Computed values

B2 PtAl, -0.75% biaxial strain in the (001) plane | DFT (r2SCAN) | average volume per atom 14 A^3/atom